Computed values

[r²SCAN] fluorite-type cobalt disilicide [Fm-3m, No. 225], biaxial ε_∥ = -2%, (001) plane: wavenumber of the lowest-lying optical phonon at the Brillouin zone centre (negative if imaginary) = 321.5 cm⁻¹
[PBEsol] ordered Hf0.25Zr0.5Ti0.25O2 [C222, No. 21], [001] axis strained uniaxially by -1.6%: elastic strain energy = 1.314 meV atom⁻¹, uniaxial normal stress (compression negative) = -1.968 GPa
[PBEsol] B2 TiRu [Pm-3m], -0.8% biaxial strain in the (001) plane: electronic density of states near the Fermi level (within about 0.2 eV) = 0.256 states/eV per atom, mean Fermi speed = 7.133 10⁵ m/s
[GFN1-xTB (tight binding)] AlB3N4 [Imm2, No. 44] (remark: doubtful: it relaxed to a cell whose proportions differ from the given one's by over 8%): cell volume per atom = 12 A^3/atom
[vdW-DF-cx] AgAu2CuSn2 [Immm, No. 71], under biaxial strain of +2% in the (010) plane, other dimensions fixed (remark: doubtful: it relaxed to a cell whose proportions differ from the given one's by over 8%): electronic density of states near the Fermi level (within about 0.2 eV) = 0.337 states/eV per atom, elastic strain energy = 10.08 meV atom⁻¹, ⟨σ_∥⟩ (tension positive) = 3.991 GPa
[r²SCAN] KLaO6Ti2 [I-42m, No. 121]: formation energy from the elements = -3.4 eV/atom
[rev-vdW-DF2] Ta3NbC4 [Cmmm], -3% uniaxial strain along [010]: electronic density of states near the Fermi level (within about 0.2 eV) = 0.319 states/eV per atom, elastic strain energy = 25.36 meV atom⁻¹, uniaxial normal stress (compression negative) = -25.96 GPa
[PBE] thallium hexachlorostannate [Fm-3m, No. 225], biaxial ε_∥ = +1.6%, (110) plane: elastic strain energy = 0.726 meV atom⁻¹, ⟨σ_∥⟩ (tension positive) = 0.203 GPa
[PBEsol] D023 hafnium trialuminide: electronic density of states near the Fermi level (within about 0.2 eV) = 0.284 states/eV per atom
[PBEsol] Nb2PdS6, two-dimensional (2D) nanosheet, biaxial strain ε_∥ = +2.4%: work function Φ = 5.8 eV
[PBE] GeSi7C8 [P3m1]: crystallographic density D_x = 3.543 g/cm3, mean distance to the closest neighbouring atom = 1.901 Å, a-axis lattice constant = 3.114 Å, cell length c = 20.39 Å, mean Ge-site bond distance (CN = 4) = 1.953 Å
[PBE] CuNbO3 [R-3c, No. 167], ε = -3% along [11-20], all other strain components zero: mean distance to the closest neighbouring atom = 1.965 Å, minimum distance from O to its nearest neighbors = 1.957 Å, largest O–ligand distance in the first coordination shell = 2.012 Å
[PBE] CaMnAsBi [I4/mmm], +4.5% biaxial strain in the (001) plane: maximum local spin moment = 3.629 μB, elastic strain energy = 31.73 meV atom⁻¹, ⟨σ_∥⟩ (tension positive) = 4.305 GPa
[WC] Cd2Sc2InGaO8 [C2/m], -3% biaxial strain in the (010) plane, other dimensions held: theoretical VBM–CBM gap = 1.9 eV
[PBE] zinc-blende gallium(III) phosphide, biaxial ε_∥ = +2.4%, (001) plane: crystallographic density D_x = 3.905 g/cm3, mean distance to the closest neighbouring atom = 2.406 Å, minimum distance from P to its nearest neighbors = 2.406 Å, largest P–ligand distance in the first coordination shell = 2.406 Å, perpendicular strain ε_⊥ along the (001) normal = -2.022 % [experiment: unstrained GaP (cubic -43m, F-43m): density 4130 kg/m³, or 4.13 g/cm³]
[PW91] LiAg3Cl4 [C2/m]: conduction-band effective mass = 0.31 m_0